Calculated properties

Si(100)-(2×1) passivated with one Cl per dimer atom (two per dimer), etch step (*Si)SiCl3 + Br(g) → *Si• + SiBrCl3(g) (Br• breaking the last Si-Si back bond; once the site has reacted with 2 Cl2), surface unit cell of 1.18 nm² by HSE06-D3(BJ)//r²SCAN+rVV10 with a ωB97M-V cluster correction (remark: r2SCAN+rVV10 missed its lab check on barriers; a lower path may exist; includes the strain of a crowded layer; semilocal DFT tends to lower or remove radicals' barriers) -> reaction barrier with respect to the adsorbed reactant 0.82 eV
clean GaAs(111)A-(2×2) surface, reaction AsH3(g) → AsH2* + H* (dissociative adsorption; AsH2 goes to the Ga atom and H to the As atom) at two bonded surface atoms (bare Ga and bare As), surface cell area 1.66 nm² by RPBE//r²SCAN+rVV10 (remark: r2SCAN+rVV10 missed its lab check on barriers) -> activation energy with respect to the adsorbed reactant 1.12 eV, ΔE‡ measured from the infinitely separated reactants 1.16 eV, reverse activation barrier E$_a$(rev) 1.13 eV, overall barrier height, largest energy difference between any state and a later, higher one 1.16 eV
Ge(001)-2×1:H (otherwise fully H-covered) at +1.5% in-plane strain, reaction B2H6(g) → BH3* + BH3(g) (dissociative adsorption) at the two atoms of one dimer (bare Ge and bare Ge), surface cell area 2.64 nm² by HSE06-D3(BJ)//r²SCAN+rVV10 (remark: r2SCAN+rVV10 missed its lab check on barriers; a lower path may exist; no saddle was found) -> activation energy with respect to the adsorbed reactant 1.41 eV, effective energy barrier including the desorption step (largest climb from any state to any later state) 1.41 eV
β-phase Si$_3$N$_4$(0001) with surface group densities of 6.0 nm⁻² (NH$_2$) and 6.0 nm⁻² (NH), reaction N-H* + SbCl3 → N-SbCl2* + HCl (first ligand exchange), surface cell area 1.50 nm² by RPBE//r²SCAN+rVV10 (remark: r2SCAN+rVV10 missed its lab check on barriers; a higher saddle may lie on the way; no saddle was found) -> activation energy with respect to the adsorbed reactant 1.27 eV
α-cristobalite SiO2(101) with 4.9 NH2 per nm², etch step (*O)SiF3 + HF(g) + NH3(g) → *OH + NH3(g) + SiF4(g) (HF breaking the last Si-O back bond, with NH3 as the proton's relay; once the site has reacted with 2 HF), 1.63 nm² cell by RPBE//r²SCAN+rVV10 (remark: r2SCAN+rVV10 missed its lab check on barriers; the surface is metastable, as it has a lower form) -> reaction barrier measured from the adsorbed initial state 0.72 eV, transition-state energy minus the sum of the isolated reactant energies 0.11 eV, reverse barrier from an intermediate 0.46 eV
otherwise hydrogen-terminated diamond(110), reaction H(g) + CH3* → CH4(g) (abstraction by a radical) at a surface C atom, neighbouring C capped by H, 1.07 nm² simulation cell by ωB97M-V//r²SCAN+rVV10 with a CCSD(T) cluster correction (remark: r2SCAN+rVV10 missed its lab check on barriers) -> activation energy with respect to the adsorbed reactant 1.10 eV, ΔE‡ measured from the infinitely separated reactants 1.09 eV, reverse activation barrier measured from the adsorbed final state 2.93 eV, effective energy barrier including the desorption step (largest climb from any state to any later state) 1.10 eV
ScF3(100) at its fivefold site, ligand transfer F* + SiHCl(CH3)2 → Cl* + SiHF(CH3)2, which hands Cl to a top Sc atom (originally bonded to 5 F), 1.62 nm² cell by rev-vdW-DF2//r²SCAN+rVV10 (remark: r2SCAN+rVV10 missed its lab check on barriers; a lower path may exist) -> reaction barrier with respect to the adsorbed reactant 0.72 eV, relative energy of the transition state, with the separated reactants as zero -0.12 eV, reverse reaction barrier with the products still adsorbed 0.68 eV
hydroxylated wurtzite ZnO(0001), with 5.6 bridging OH per nm², reaction O-SnCl3* + H2O → O-SnCl2(OH)* + HCl (co-reactant's ligand exchange; following O-H* + SnCl4 → O-SnCl3* + HCl; the grafted Sn is bonded to one O and one OH of the surface), 1.08 nm² cell by r²SCAN+rVV10 (remark: this method missed its lab check on barriers; a higher saddle may lie on the way; the barrier may be largely the molecule's release from another site; the polar slab has an unscreened field; the saddle may be that of another motion) -> activation energy with respect to the adsorbed reactant 1.58 eV, ΔE‡ measured from the infinitely separated reactants 0.15 eV, reverse barrier from an intermediate 0.12 eV, effective energy barrier including the desorption step (largest climb from any state to any later state) 2.07 eV
bare GaP(110), etch step (*P)2(*PH)GaBr → the surface without it + GaBr(g) (GaBr leaving; once the site has reacted with 1 HBr), 1.25 nm² cell by r²SCAN+rVV10 (remark: not checked against measurements; a spin crossing wasn't calculated; a structure isn't fully relaxed; it's only for a move to another site; its electronic state is in doubt; the saddle may be that of another motion) -> activation energy E$_a$ 3.13 eV, reverse reaction barrier with the products still adsorbed 1.12 eV
adsorbate-free rutile-type SnO$_2$(110), ligand transfer O* + TiF4 → O-TiF3* + F*, which hands F to a top Sn atom (originally bonded to 5 O), surface unit cell of 1.29 nm² by RPBE//r²SCAN+rVV10 (remark: not checked against measurements; a higher saddle may lie on the way; sensitive to the slab's thickness; the saddle may be that of another motion) -> reaction barrier with respect to the adsorbed reactant 0.12 eV, relative energy of the transition state, with the separated reactants as zero -0.75 eV, barrier height for the reverse reaction -0.09 eV, maximum energy climb along the reaction path, from any state to a later one 0.21 eV
hydroxylated monoclinic HfO2(-111), with 2.3 terminal OH and 2.3 bridging OH per nm², reaction O-W(NtBu)2(NMe2)* + H2O → O-W(NtBu)2(OH)* + HNMe2 (co-reactant's ligand exchange; following O-H* + W(NtBu)2(NMe2)2 → O-W(NtBu)2(NMe2)* + HNMe2; the grafted W is bonded to two O of the surface), 1.31 nm² cell by RPBE//r²SCAN+rVV10 (remark: r2SCAN+rVV10 missed its lab check on barriers; a higher saddle may lie on the way; the barrier may be largely the molecule's release from another site) -> activation energy with respect to the adsorbed reactant 1.70 eV, ΔE‡ measured from the infinitely separated reactants 1.15 eV, reverse activation barrier measured from the adsorbed final state 1.62 eV
(2×1)-reconstructed Si$_{0.5}$Ge$_{0.5}$(100) surface with each dimer atom terminated by one chlorine atom, etch step (*Ge)GeCl3 + HCl(g) → *GeH + GeCl4(g) (HCl breaking the last Ge-Ge back bond; once the site has reacted with 2 Cl2), 1.22 nm² cell, at the germanium atom that initially has bonds of 2.17, 2.17 and 2.18 Å to chlorine and 2.57 Å to germanium and loses the 2.57 Å bond by r²SCAN+rVV10 (remark: this method missed its lab check on barriers; includes the strain of a crowded layer; one random arrangement of the alloy) -> reaction barrier measured from the adsorbed initial state 0.64 eV, transition-state energy minus the sum of the isolated reactant energies 0.43 eV, overall E$_a$ (max. rise from any state to a later one, incl. desorption) 0.64 eV